Computed values

crystal	system	method	remark	result
a-SiO2 surface with OH coverage of 4.1 nm⁻²	etch step (*O)3Si(OH) + HCOOH(g) → (*O)2Si(OCHO)(OH) + *OH (HCOOH breaking the Si-O back bond), at the Si that starts bonded to O at 1.59, O at 1.62, O at 1.64 and O at 1.65 Å, whose 1.62 Å bond breaks, 1.45 nm² cell	HSE06-D3(BJ)//r²SCAN+rVV10 with a CCSD(T) cluster correction	r2SCAN+rVV10 missed its lab check on barriers; one patch of a glass that a learned potential made; one site of one small amorphous model; the saddle may be that of another motion; the surface is metastable, as it has a lower form	activation barrier (from the adsorbed state) 1.48 eV; transition-state energy (relative to the separated reactants) 0.58 eV; reverse barrier 0.13 eV
amorphous Al2O3 with 7.2 F per nm²	reaction F* + MoOCl4 → MoOFCl4* (bound by one of its O in the place of that F), 1.11 nm² cell	rev-vdW-DF2//r²SCAN+rVV10	r2SCAN+rVV10 missed its lab check on barriers; includes a rearrangement of the surface; one patch of a glass that a learned potential made; the slab has a lower form	activation barrier (from the adsorbed state) 1.07 eV
Si(110), with one H on each top Si atom	reaction Si-H* + BCl3 → Si-BCl2* + HCl, 1.25 nm² cell	r²SCAN+rVV10	this method missed its lab check on barriers	activation barrier (from the adsorbed state) 1.92 eV; transition-state energy (relative to the separated reactants) 1.65 eV
H-covered Ge(001)-2×1	reaction Si3H8(g) + H* → SiH3* + Si2H6(g) (exchange with a surface group; the molecule's Si atom gives one of its own H atoms to the leaving group, and takes the surface's) at a surface Ge atom, 2.56 nm² cell	rev-vdW-DF2//r²SCAN+rVV10	not checked against measurements; a higher saddle may lie on the way	activation barrier (from the adsorbed state) 1.73 eV; transition-state energy (relative to the separated reactants) 1.30 eV; reverse barrier (from the adsorbed products) 1.94 eV; overall barrier (largest rise from any state to a later one, desorption included) 1.73 eV
adsorbate-free Ru(0001)	reaction NMe2* → NMe* + CH3* (ligand's decomposition on a metal; following HNMe2 → NMe2* + H), 1.01 nm² cell	r²SCAN+rVV10	a lower path may exist	activation barrier 1.50 eV; reverse barrier 2.51 eV
4H-SiC(000-1) with bilayer-height steps and H termination away from the reaction site	reaction F* + H* → HF(g) (recombinative desorption) at an atom of a step's edge and the lower terrace's nearest (Si-F and C-H), 2.62 nm² cell	rev-vdW-DF2//r²SCAN+rVV10	r2SCAN+rVV10 missed its lab check on barriers; a state with two lone dangling bonds may have a lower, spin-polarized form; the saddle may be that of another motion	activation barrier 4.57 eV; reverse barrier (from the adsorbed products) 0.04 eV; overall barrier (largest rise from any state to a later one, desorption included) 4.88 eV
otherwise H-covered Si(001)-2×1	reaction SiH2Cl2(g) → SiH2Cl* + Cl* (dissociative adsorption; SiH2Cl goes to the Ge atom and Cl to the Si atom) at the two atoms of one dimer (bare Si and bare Ge), 2.36 nm² cell	RPBE//r²SCAN+rVV10	r2SCAN+rVV10 missed its lab check on barriers	activation barrier (from the adsorbed state) 0.17 eV; transition-state energy (relative to the separated reactants) 0.30 eV; reverse barrier 1.61 eV; overall barrier (largest rise from any state to a later one) 0.30 eV
NH2/NH-terminated β-Si3N4(0001) (6.0 NH2/nm², 6.0 NH/nm²)	etch step (*N)2(*NH)SiCl + HF(g) + H2O(g) → (*N)2(*NH)SiF + HCl(g) + H2O(g) (HF replacing Cl, with H2O as the proton's relay), 1.50 nm² cell	r²SCAN+rVV10	this method missed its lab check on barriers	activation barrier (from the adsorbed state) 1.62 eV; transition-state energy (relative to the separated reactants) 0.45 eV; reverse barrier (from the adsorbed products) 1.84 eV
a-HfO2 with a surface OH coverage of 6.7 per nm²	reaction C3H9Si* + H2O → C3H10OSi + H* at a full inhibitor layer of methoxytrimethylsilane (bound by SiMe3(OMe) + H* → SiC3H9* + CH4O; 2.5 per nm²), 1.19 nm² cell	HSE06-D3(BJ)//r²SCAN+rVV10	r2SCAN+rVV10 missed its lab check on layers' densities and losses; one patch of a glass that a learned potential made	activation barrier (from the adsorbed state) 2.09 eV; transition-state energy (relative to the separated reactants) 1.21 eV; reaction energy (from the separated reactants to the adsorbed products) -0.21 eV; reaction energy (from the separated reactants to the separated products) 0.58 eV; desorption energy of the gaseous product 0.79 eV
bare C54-TiSi2(001)	reaction Ru(tmm)(CO)3 → Ru(CO)3* + tmm* (Ru(tmm)(CO)3 = tricarbonyl(trimethylenemethane)ruthenium), 1.57 nm² cell	optB88-vdW//r²SCAN+rVV10	r2SCAN+rVV10 missed its lab check on barriers; from a constrained structure, not a true saddle; the slab has a lower form	activation barrier (from the adsorbed state) 0.21 eV; transition-state energy (relative to the separated reactants) -2.43 eV
a-TiO2 with a surface OH coverage of 4.1 per nm²	reaction EtOH → OEt* + H* (by O-H scission; EtOH = ethanol), 1.46 nm² cell	r²SCAN+rVV10	this method missed its lab check on barriers; one patch of a glass that a learned potential made; the saddle may be that of another motion	activation barrier (from the adsorbed state) 0.64 eV; transition-state energy (relative to the separated reactants) -0.60 eV
TiN(111), with a full layer of O in the places of the next N, and H on one O in three	reaction O-H* + SiMe3(NMe2) → O-SiMe3* + HNMe2 (SiMe3(NMe2) = (dimethylamino)trimethylsilane), 0.93 nm² cell	optB88-vdW//r²SCAN+rVV10	r2SCAN+rVV10 missed its lab check on barriers; a higher saddle may lie on the way	activation barrier (from the adsorbed state) 1.44 eV; transition-state energy (relative to the separated reactants) 0.11 eV
bare wurtzite ZnO(10-10)	reaction WF6 → WF5* + F* (dissociative adsorption), 1.34 nm² cell	rev-vdW-DF2//r²SCAN+rVV10	r2SCAN+rVV10 missed its lab check on barriers	activation barrier (from the adsorbed state) 0.24 eV; transition-state energy (relative to the separated reactants) -1.31 eV; reverse barrier 0.20 eV
clean molybdenum (110) surface	reaction C2H3O* → CH3* + CO* at a full inhibitor layer of acetic acid (bound by AcOH → C2H3O* + O* + ½ H2; 3.9 per nm²), 1.54 nm² cell	RPBE//r²SCAN+rVV10	r2SCAN+rVV10 missed its lab check on layers' densities and losses	activation barrier 1.43 eV